Calculated properties

Crystal	Case	Theory	Remark	Result
fully Cl-covered Si(111) (one terminal Cl per top Si)	surface Cl atom (bonded to Si; level with the surface's top heavy atom; one of 9 alike)	r²SCAN ΔSCF on r²SCAN+rVV10 geometries	-	core-level Cl 2p3/2 binding energy (from the vacuum level, calibrated to one measured line) 204.47 eV
α-cristobalite SiO2(101) with 4.9 single silanols per nm²	Cl atom (in Cl3MoO; bonded to Mo; one of 3 alike) of the adsorbed product of the step O-H* + MoOCl4 → O-MoOCl3* + HCl, coverage 0.61 per nm²	PBEsol ΔSCF on r²SCAN+rVV10 geometries	its lab check passed, but had no case like this; the product may have lower forms; less sure, as electrons probably drifted into a level that the hole pulls down	core-level Cl 2p3/2 binding energy (from the vacuum level of the adsorbate-free surface, calibrated to one measured line) 205.24 eV
hydroxylated m-HfO2(-111) slab with 2.3 singly coordinated and 2.3 bridge-bonded OH groups per nm² of surface	Cl atom (in Cl3Si; bonded to Si) of the adsorbed product of the step O-H* + SiCl4 → O-SiCl3* + HCl, surface concentration Γ = 0.76 nm⁻²	r²SCAN ΔSCF on r²SCAN+rVV10 geometries	its lab check passed, but had no case like this; the product may have lower forms	core-level Cl 2p3/2 binding energy (from the vacuum level of the adsorbate-free surface, calibrated to one measured line) 203.44 eV